DFT results

1. low-density a-InGaZnO4 (ρ = 5.24 g/cm³), 10 non-hydroxyl O atoms (those within 4 Å of the defect) at interstitial H (charge +1; as a hydroxyl; nearest metals In at 2.6 Å, In at 2.6 Å, In at 2.9 Å, Ga at 3.1 Å and In at 3.1 Å): DFT (r2SCAN) (remark: not checked against measurements; a learned potential made the glass; without the cell's charged background, about 0.2 eV higher per unit of positive charge) mean initial-state O 1s binding-energy shift (relative to the same atoms without the defect) 0.11 eV